Computed values

Ta8InC4 (space group C2/m) was studied in r2SCAN, where its electron-phonon resistivity at 300 K equals 62 μΩ-cm.